Simulation summary

We ran ωB97M-V/SMD//B3LYP-D4 on Si–Ge bond cleavage in SiH(GeH₃)(OH)-GeH₃ (SiGe cluster model) by OH⁻ and N(CH₃)₄⁺ in aqueous solution (3 additional explicit water molecules, 1 M preassociated etchant, associative pathway) (remark: this method missed its lab check) and found that its electronic energy of the product complex relative to the separated reactants is -156.6 kJ/mol.
We ran ωB97M-V/SMD//B3LYP-D4 on Si-N bond breaking in silicon nitride (modeled by the cluster Si(NH₂)F₂-N(SiH₃)₂) by an aqueous etchant of HF plus H₃PO₄ (3 additional explicit water molecules, 1 M preassociated etchant, associative pathway) (remark: this method missed its lab check) and found that its electronic energy of the product complex relative to the separated reactants is -142.3 kJ/mol.